low-density amorphous InGaZnO4 (5.24 g/cm³), O atom (bonded to 2 In and 2 Zn; to 1 In and 2 Zn without the defect; 3.17 Å from the defect) at an O vacancy (charge +2; the missing O was bonded to 3 In and 1 Zn; nearest metals In at 2.4 Å, In at 2.6 Å, Zn at 2.8 Å, In at 3.2 Å and Zn at 3.3 Å) by r2SCAN (remark: not checked against measurements; a learned potential made the glass; includes a lasting rearrangement of the glass; without the cell's charged background, about 0.2 eV higher per unit of positive charge; with the core hole its sign may differ) -> initial-state O 1s core-level binding energy shift relative to the O average in the defect-free film -0.83 eV, O 1s binding energy shift without final-state effects, relative to the same atom in the absence of the defect -0.33 eV
amorphous In-Ga-Zn oxide (In:Ga:Zn = 4:2:3), O atom (bonded to 1 In, 1 Ga and 1 Zn; 1.50 Å from the defect) at an O vacancy holding two H (charge +2; as one H on metal and a hydroxyl; the missing O was bonded to 2 In and 2 Ga; nearest metals Ga at 1.8 Å, Ga at 2.2 Å, In at 2.4 Å, In at 2.5 Å and Zn at 3.5 Å) by r2SCAN (remark: not checked against measurements; a learned potential made the glass; without the cell's charged background, about 0.2 eV higher per unit of positive charge; with the core hole its sign may differ) -> initial-state O 1s core-level binding energy shift relative to the O average in the defect-free film 0.53 eV, O 1s binding energy shift without final-state effects, relative to the same atom in the absence of the defect 0.76 eV
amorphous Ga-Zn oxide (Ga:Zn = 1:2), O atom (bonded to 1 Ga and 2 Zn; 3.21 Å from the defect) at an O vacancy (charge +2; the missing O was bonded to 1 Ga and 2 Zn; nearest metals Zn at 2.5 Å, Zn at 2.5 Å, Ga at 2.9 Å, Ga at 3.1 Å and Ga at 3.4 Å) by r2SCAN (remark: not checked against measurements; a learned potential made the glass; includes a lasting rearrangement of the glass; without the cell's charged background, about 0.2 eV higher per unit of positive charge; with the core hole its sign may differ) -> initial-state O 1s core-level binding energy shift relative to the O average in the defect-free film -0.19 eV, O 1s binding energy shift without final-state effects, relative to the same atom in the absence of the defect 0.25 eV
a-In–Ga–Zn–O with cation ratio In:Ga:Zn = 5:1:3, O atom (of a hydroxyl; neighbours In at 2.13 Å (which has 6 O), In at 2.15 Å (4 O), In at 2.31 Å (5 O); H at 0.992 Å; 0.99 Å from the defect) at interstitial H (charge -1; as a hydroxyl; nearest metals Ga at 2.4 Å, In at 2.4 Å, In at 2.7 Å, Ga at 2.9 Å and In at 2.9 Å) by r2SCAN (remark: not checked against measurements; a learned potential made the glass; the structure isn't a minimum in HSE06; metals trap two of the electrons, and in HSE06 such forms are almost never as stable as charge +1; includes a lasting rearrangement of the glass; without the cell's charged background, about 0.2 eV higher per unit of positive charge; with the core hole its sign may differ) -> initial-state O 1s core-level binding energy shift relative to the O average in the defect-free film 0.93 eV, O 1s binding energy shift without final-state effects, relative to the same atom in the absence of the defect 1.53 eV
amorphous In-Zn-O with In:Zn = 1:3, O atom (bonded to 3 In and 1 Zn; 3.68 Å from the defect) at an O vacancy (charge +2; the missing O was bonded to 1 In and 3 Zn; nearest metals Zn at 2.0 Å, Zn at 2.3 Å, In at 2.6 Å, Zn at 2.7 Å and Zn at 3.3 Å) by r2SCAN (remark: not checked against measurements; a learned potential made the glass; without the cell's charged background, about 0.2 eV higher per unit of positive charge; with the core hole its sign may differ) -> initial-state O 1s core-level binding energy shift relative to the O average in the defect-free film 0.25 eV, O 1s binding energy shift without final-state effects, relative to the same atom in the absence of the defect -0.05 eV
amorphous In-Ga-O with In:Ga = 1:5, O atom (bonded to 2 Ga; to 3 Ga without the defect; 2.50 Å from the defect) at an O vacancy (charge +2; the missing O was bonded to 2 In and 2 Ga; nearest metals Ga at 2.0 Å, In at 2.4 Å, In at 3.0 Å, Ga at 3.1 Å and In at 3.3 Å) by r2SCAN (remark: not checked against measurements; a learned potential made the glass; includes a lasting rearrangement of the glass; without the cell's charged background, about 0.2 eV higher per unit of positive charge; with the core hole its sign may differ) -> initial-state O 1s core-level binding energy shift relative to the O average in the defect-free film -0.47 eV, O 1s binding energy shift without final-state effects, relative to the same atom in the absence of the defect -0.51 eV
amorphous In-Ga-Zn oxide (In:Ga:Zn = 1:3:2), O atom (neighbours Zn at 1.91 Å (which has 4 O), Zn at 1.93 Å (4 O), Zn at 2.01 Å (4 O), Ga at 2.23 Å (5 O)), defect-free, quenched sample 5 by r2SCAN (remark: not checked against measurements; a learned potential made the glass) -> initial-state O 1s core-level binding energy shift relative to the O average in the defect-free film -0.32 eV
amorphous In-Ga-O with In:Ga = 3:1, O atom (neighbours Ga at 1.98 Å (which has 4 O), In at 2.18 Å (5 O), In at 2.27 Å (4 O), In at 2.53 Å (6 O); 2.58 Å from the defect) at an O vacancy holding one H (charge +1; as H on metal; the missing O was bonded to 1 In and 2 Ga; nearest metals Ga at 2.1 Å, In at 2.3 Å, Ga at 2.7 Å, Ga at 3.3 Å and In at 3.5 Å) by r2SCAN (remark: not checked against measurements; a learned potential made the glass; without the cell's charged background, about 0.2 eV higher per unit of positive charge; with the core hole its sign may differ) -> initial-state O 1s core-level binding energy shift relative to the O average in the defect-free film 0.07 eV, O 1s binding energy shift without final-state effects, relative to the same atom in the absence of the defect 0.32 eV
a-In–Ga–Zn–O with cation ratio In:Ga:Zn = 3:1:2, O atom (bonded to 3 In and 1 Zn; 2.89 Å from the defect) at an O vacancy holding one H (charge -1; as H on metal; the missing O was bonded to 3 In; nearest metals In at 1.5 Å, In at 2.2 Å, Ga at 2.5 Å, In at 2.7 Å and In at 3.5 Å) by r2SCAN (remark: not checked against measurements; a learned potential made the glass; it may ionize in a larger cell; metals trap two of the electrons, and in HSE06 such forms are almost never as stable as charge +1; includes a lasting rearrangement of the glass; without the cell's charged background, about 0.2 eV higher per unit of positive charge; with the core hole its sign may differ) -> initial-state O 1s core-level binding energy shift relative to the O average in the defect-free film 0.05 eV, O 1s binding energy shift without final-state effects, relative to the same atom in the absence of the defect 0.14 eV
amorphous In-Ga-Zn oxide (In:Ga:Zn = 1:2:1), O atom (bonded to 1 In and 3 Zn; 2.93 Å from the defect) at an O vacancy (charge 0; the missing O was bonded to 1 In, 2 Ga and 1 Zn; nearest metals Ga at 1.6 Å, In at 1.7 Å, Ga at 2.1 Å, Zn at 2.5 Å and Zn at 3.6 Å) by r2SCAN (remark: not checked against measurements; a learned potential made the glass; with the core hole its sign may differ) -> initial-state O 1s core-level binding energy shift relative to the O average in the defect-free film -0.20 eV, O 1s binding energy shift without final-state effects, relative to the same atom in the absence of the defect -0.09 eV
amorphous Ga2O3 (a-Ga2O3), O atom (bonded to 3 Ga; 2.75 Å from the defect) at an O vacancy holding two H (charge 0; as two H on metals; the missing O was bonded to 3 Ga; nearest metals Ga at 1.8 Å, Ga at 1.8 Å, Ga at 2.5 Å, Ga at 3.1 Å and Ga at 3.5 Å) by r2SCAN (remark: not checked against measurements; a learned potential made the glass; with the core hole its sign may differ) -> initial-state O 1s core-level binding energy shift relative to the O average in the defect-free film 0.49 eV, O 1s binding energy shift without final-state effects, relative to the same atom in the absence of the defect 0.29 eV
a-In–Ga–Zn–O with cation ratio In:Ga:Zn = 1:3:6, O atom (bonded to 1 Ga and 3 Zn; to 1 Ga and 2 Zn without the defect; 3.56 Å from the defect) at an O vacancy holding two H (charge 0; as two H on metals; the missing O was bonded to 1 Ga and 3 Zn; nearest metals Zn at 2.0 Å, Zn at 2.1 Å, Ga at 2.6 Å, Zn at 2.8 Å and Zn at 3.3 Å) by r2SCAN (remark: not checked against measurements; a learned potential made the glass; with the core hole its sign may differ) -> initial-state O 1s core-level binding energy shift relative to the O average in the defect-free film -0.14 eV, O 1s binding energy shift without final-state effects, relative to the same atom in the absence of the defect 0.02 eV
a-In–Ga–Zn–O with cation ratio In:Ga:Zn = 1:1:4, O atom (of a hydroxyl; neighbours Ga at 1.99 Å (which has 5 O), Zn at 2.01 Å (4 O), Zn at 2.18 Å (5 O); H at 0.979 Å; 0.98 Å from the defect) at interstitial H (charge +1; as a hydroxyl; nearest metals Zn at 2.4 Å, Ga at 2.5 Å, Zn at 2.7 Å, Zn at 2.7 Å and Zn at 2.7 Å) by r2SCAN (remark: not checked against measurements; a learned potential made the glass; includes a lasting rearrangement of the glass; without the cell's charged background, about 0.2 eV higher per unit of positive charge; with the core hole its sign may differ) -> initial-state O 1s core-level binding energy shift relative to the O average in the defect-free film 0.74 eV, O 1s binding energy shift without final-state effects, relative to the same atom in the absence of the defect 0.70 eV
a-In–Ga–Zn–O with cation ratio In:Ga:Zn = 2:2:1, O atom (bonded to 1 Ga and 2 Zn; 3.09 Å from the defect) at interstitial H (charge -1; as H on metal; nearest metals Zn at 1.6 Å, In at 1.9 Å, In at 3.0 Å, Zn at 3.3 Å and Zn at 3.3 Å) by r2SCAN (remark: not checked against measurements; a learned potential made the glass; usually not the lowest form at this charge; includes a lasting rearrangement of the glass; without the cell's charged background, about 0.2 eV higher per unit of positive charge; with the core hole its sign may differ) -> initial-state O 1s core-level binding energy shift relative to the O average in the defect-free film -0.25 eV, O 1s binding energy shift without final-state effects, relative to the same atom in the absence of the defect -0.07 eV
a-In–Ga–Zn–O with cation ratio In:Ga:Zn = 2:1:3, O atom (bonded to 1 In, 1 Ga and 2 Zn; to 1 Ga and 2 Zn without the defect; 2.83 Å from the defect) at an O vacancy (charge +2; the missing O was bonded to 1 In, 1 Ga and 2 Zn; nearest metals Zn at 2.1 Å, Zn at 2.1 Å, In at 2.4 Å, Ga at 2.6 Å and In at 3.0 Å) by r2SCAN (remark: not checked against measurements; a learned potential made the glass; without the cell's charged background, about 0.2 eV higher per unit of positive charge; with the core hole its sign may differ) -> initial-state O 1s core-level binding energy shift relative to the O average in the defect-free film 0.67 eV, O 1s binding energy shift without final-state effects, relative to the same atom in the absence of the defect 0.31 eV
a-In–Ga–Zn–O with cation ratio In:Ga:Zn = 5:1:6, O atom (bonded to 2 In and 2 Zn; 3.46 Å from the defect) at an O vacancy (charge 0; the missing O was bonded to 2 In and 2 Zn; nearest metals Zn at 1.7 Å, In at 1.8 Å, In at 2.0 Å, Zn at 2.4 Å and Zn at 3.1 Å) by r2SCAN (remark: not checked against measurements; a learned potential made the glass; with the core hole its sign may differ) -> initial-state O 1s core-level binding energy shift relative to the O average in the defect-free film -0.38 eV, O 1s binding energy shift without final-state effects, relative to the same atom in the absence of the defect -0.12 eV
amorphous In-Ga-O with In:Ga = 1:1, O atom (bonded to 1 In and 2 Ga; 2.91 Å from the defect) at an O vacancy holding one H (charge -1; as H on metal; the missing O was bonded to 2 In and 1 Ga; nearest metals In at 1.8 Å, In at 2.1 Å, Ga at 2.1 Å, In at 3.7 Å and Ga at 3.7 Å) by r2SCAN (remark: not checked against measurements; a learned potential made the glass; metals trap two of the electrons, and in HSE06 such forms are almost never as stable as charge +1; without the cell's charged background, about 0.2 eV higher per unit of positive charge; with the core hole its sign may differ) -> initial-state O 1s core-level binding energy shift relative to the O average in the defect-free film 0.03 eV, O 1s binding energy shift without final-state effects, relative to the same atom in the absence of the defect -0.02 eV
a-In–Ga–Zn–O with cation ratio In:Ga:Zn = 3:1:1, O atom (bonded to 3 In and 1 Ga; 2.81 Å from the defect) at an O vacancy (charge 0; the missing O was bonded to 3 In and 1 Ga; nearest metals In at 2.1 Å, In at 2.1 Å, Ga at 2.2 Å, In at 2.4 Å and In at 2.6 Å) by r2SCAN (remark: not checked against measurements; a learned potential made the glass; it may ionize in a larger cell; with the core hole its sign may differ) -> initial-state O 1s core-level binding energy shift relative to the O average in the defect-free film 0.60 eV, O 1s binding energy shift without final-state effects, relative to the same atom in the absence of the defect -0.18 eV
a-In–Ga–Zn–O with cation ratio In:Ga:Zn = 4:1:1, O atom (bonded to 3 In and 1 Zn; 2.88 Å from the defect) at an O vacancy holding two H (charge 0; as two H on metals; the missing O was bonded to 3 In and 1 Zn; nearest metals In at 2.1 Å, In at 2.1 Å, In at 2.1 Å, In at 3.3 Å and In at 3.8 Å) by r2SCAN (remark: not checked against measurements; a learned potential made the glass; includes a lasting rearrangement of the glass; with the core hole its sign may differ) -> initial-state O 1s core-level binding energy shift relative to the O average in the defect-free film -0.16 eV, O 1s binding energy shift without final-state effects, relative to the same atom in the absence of the defect 0.00 eV
a-In–Ga–Zn–O with cation ratio In:Ga:Zn = 1:1:2, O atom (neighbours Zn at 1.97 Å (which has 4 O), Zn at 2.00 Å (4 O), Zn at 2.01 Å (4 O), Zn at 2.03 Å (4 O)), quenched, defect-free, sample ID 3 by r2SCAN (remark: not checked against measurements; a learned potential made the glass) -> initial-state O 1s core-level binding energy shift relative to the O average in the defect-free film -0.18 eV
amorphous In-Ga-O with In:Ga = 1:2, O atom (bonded to 1 In and 2 Ga; 3.62 Å from the defect) at interstitial H (charge +1; as a hydroxyl; nearest metals Ga at 2.5 Å, Ga at 2.5 Å, Ga at 2.7 Å, Ga at 3.3 Å and Ga at 3.5 Å) by r2SCAN (remark: not checked against measurements; a learned potential made the glass; without the cell's charged background, about 0.2 eV higher per unit of positive charge; with the core hole its sign may differ) -> initial-state O 1s core-level binding energy shift relative to the O average in the defect-free film -0.10 eV, O 1s binding energy shift without final-state effects, relative to the same atom in the absence of the defect 0.10 eV
a-In–Ga–Zn–O with cation ratio In:Ga:Zn = 1:4:1, O atom (bonded to 2 Ga and 1 Zn; 3.91 Å from the defect) at an O vacancy holding one H (charge -1; as H on metal; the missing O was bonded to 1 In and 2 Ga; nearest metals Ga at 1.4 Å, In at 1.9 Å, Ga at 2.1 Å, In at 3.4 Å and Ga at 3.5 Å) by r2SCAN (remark: not checked against measurements; a learned potential made the glass; metals trap two of the electrons, and in HSE06 such forms are almost never as stable as charge +1; without the cell's charged background, about 0.2 eV higher per unit of positive charge; with the core hole its sign may differ) -> initial-state O 1s core-level binding energy shift relative to the O average in the defect-free film -0.09 eV, O 1s binding energy shift without final-state effects, relative to the same atom in the absence of the defect -0.14 eV
Al2O3 layer on the 4H-SiC(0001) surface, model's only O atom bonded to three Al and one Si in the amorphous Al2O3 in a stack by PBEsol on HSE06 geometries (remark: atoms' shifts narrowly missed their lab check; one small model of the interface) -> initial-state O 1s core-level shift relative to the mean line inside amorphous Al2O3 0.25 eV
a-In–Ga–Zn–O with cation ratio In:Ga:Zn = 3:2:1, O atom (bonded to 1 In and 2 Ga; to 2 Ga without the defect; 3.91 Å from the defect) at an O vacancy (charge +2; the missing O was bonded to 4 In; nearest metals In at 2.4 Å, In at 2.6 Å, In at 2.6 Å, In at 2.7 Å and Ga at 3.8 Å) by r2SCAN (remark: not checked against measurements; a learned potential made the glass; without the cell's charged background, about 0.2 eV higher per unit of positive charge; with the core hole its sign may differ) -> initial-state O 1s core-level binding energy shift relative to the O average in the defect-free film -0.20 eV, O 1s binding energy shift without final-state effects, relative to the same atom in the absence of the defect -0.19 eV